Computed values

Ti6NbSb (#38) by DFT (r2SCAN) (remark: metallic, and in good metals electrons carry most of the heat) → bulk over shear modulus 2.82, longitudinal sound speed 5.34 km/s, transverse sound speed 2.62 km/s, mean sound speed 2.94 km/s, Debye temperature 336 K, minimum lattice thermal conductivity 0.87 W/(m K)
Ba9Ga4 (#87) by DFT (r2SCAN) → density 4.66 g/cm³
L10-ordered MnGa by DFT (r2SCAN) → interband ε2 (3 eV) 16, interband ε2 (5 eV) 8.6
ScSnF5 (Immm) by r2SCAN with spin–orbit coupling → valence spin splitting 0.00 meV, valence spin splitting coefficient α 0.00 eV Å, conduction spin splitting 0.00 meV, conduction spin splitting coefficient α 0.00 eV Å
TaNiRhZn (#216) by DFT (r2SCAN) → states at the Fermi level 0.21 per eV per atom
Hf6Sb2As (#189) by DFT (r2SCAN) → states at Fermi level with spin-orbit coupling 0.84 per eV per atom
ordered TiTa0.5Nb0.5 (#123) by DFT (r2SCAN) → mean Bader basin volume (Ti) 12.2 Å³, mean Bader basin volume (Ta) 24.0 Å³, mean Bader basin volume (Nb) 22.3 Å³
LaYRh2B2N2 (#99) by DFT (r2SCAN) → resistivity times mean free path along worst axis 24.1 ×10⁻¹⁶ Ω m²
ZnIn2Te2Se2 (#1) by r2SCAN+rVV10 → shear modulus 18.3 GPa, Young's modulus 46.7 GPa, Poisson ratio 0.27, density 5.58 g/cm³, hydrostatic bulk modulus 34.2 GPa, universal anisotropy index 1.3
tavorite-type iron fluorosulfate (#2) by r2SCAN+U → bulk modulus 56 GPa
CuCmO2 (#166) by hybrid DFT (HSE06) → calculated band gap 3.72 eV
TaMnCoIr (#47) by DFT (r2SCAN) → resistivity times mean free path along worst axis 18.9 ×10⁻¹⁶ Ω m², spin polarisation of current 54 %
SrCuNiF6 (C2) by r2SCAN+U → distance to the next valence band of its spin 0.75 eV
BaFeI4 (#98) by r2SCAN+U+rVV10 → field gradient Vzz (I) 24.2 ×10²¹ V/m², field gradient's asymmetry (I) 0.51, quadrupole coupling size (I) 403 MHz, highest NQR line (I) 115 MHz
ZrTa2C3 (#71) by DFT (r2SCAN) → states at the Fermi level 0.27 per eV per atom
Y4IrGe3 (#25) by DFT (r2SCAN) → unscreened plasma energy of free electrons 2.72 eV, least unscreened plasma energy over polarisations 1.51 eV, lowest plasmon 14.76 eV, plasmonic quality −ε1/ε2 at 633 nm 0.03, sunlight absorbed by an opaque piece 48 %, daylight through a 10 nm film 33 %